With GGA-PBEsol, we obtain for Ni2WSn (Fm-3m, No. 225) (on the lattice of Ni2MnSn) a magnetization M of 0.0 μB per atom.
With WC, we obtain for RbFeBr4 (P4/mmm, No. 123) a magnetization M of 0.0 μB per atom.
Calculations on barium manganate(V) (R-3m, No. 166) with HSE yield a magnetization M of 0.3 μB per atom.
Calculations on titanium dichloride (P-3m1, No. 164) (at 0.5 GPa) with optB88-vdW (remark: doubtful) yield a magnetization M of 0.1 μB per atom.
Calculations on a sheet of TiVTe4 with HSE yield a magnetization M of 0.3 μB per atom.
With DFT-LDA, we obtain for Sr2Cu3O4Cl2 (I4/mmm, No. 139) a magnetization M of 0.0 μB per atom.
Calculations on MoReTe4 (P-6m2, No. 187) (at 0.5 GPa) with optB86b-vdW yield a magnetization M of 0.1 μB per atom.
Calculations on LaSc2RuO6 (R3) with vdW-DF-cx yield a magnetization M of 0.1 μB per atom.
With r²SCAN, we obtain for CoNiSn2 (Pmma) a magnetization M of 0.3 μB per atom.
With GGA-PBE, we obtain for Fe7Co3Pd3Ni (P4mm, No. 99) (+1.2% biaxial strain in the (001) plane) a magnetization M of 1.9 μB per atom.
Calculations on Cr2ZrTiN4 (Pmm2, No. 25) (+0.5% uniaxial strain along [010]) with GGA-PBEsol yield a magnetization M of 0.5 μB per atom.
Calculations on Ru3O4 (Fd-3m, No. 227) with DFT-LDA yield a magnetization M of 0.1 μB per atom.
Calculations on BaNi2Al9 (P6/mmm, No. 191) with GGA-PBE yield a magnetization M of 0.0 μB per atom.
With revPBE, we obtain for Sb2TaOsO8 (I-4, No. 82) a magnetization M of 0.1 μB per atom.
Calculations on barium iron niobate (P4/mmm, No. 123) (+1.5% biaxial strain in the (001) plane) with GGA-PBEsol yield a magnetization M of 0.4 μB per atom.
Calculations on γ′-tetranickel nitride (-1% biaxial strain in the (110) plane) with r²SCAN yield a magnetization M of 0.4 μB per atom.
Calculations on Mn2OSe (P-4m2, No. 115) (+2% biaxial strain in the (001) plane) with HSEsol yield a magnetization M of 0.0 μB per atom.
With GGA-PBEsol, we obtain for skutterudite iron triantimonide (+1.5% shear strain between [110] and [001]) a magnetization M of 0.2 μB per atom.
With GGA-PBEsol, we obtain for Co2Ag (I4/mmm, No. 139) (-3.6% biaxial strain in the (001) plane, other dimensions held) a magnetization M of 1.0 μB per atom.
Calculations on Ba3CaV4O12 (Pmmm, No. 47) with PBE+U yield a magnetization M of 0.2 μB per atom.
Calculations on Na2MnFeF6 (C2/m, No. 12) with r²SCAN (remark: not the ground state) yield a magnetization M of 0.9 μB per atom.
Calculations on Co4FePt3 (I4/mmm, No. 139) (+2% biaxial strain in the (001) plane) with GGA-PBE yield a magnetization M of 1.4 μB per atom.
With GGA-PBEsol, we obtain for Sr2FeO3Cl (P4/nmm, No. 129) (-3% uniaxial strain along [110]) a magnetization M of 0.6 μB per atom.
With GGA-PBEsol, we obtain for an atomically thin sheet of BiVBr6 (+1% uniaxial strain along a shortest lattice vector) a magnetization M of 0.2 μB per atom.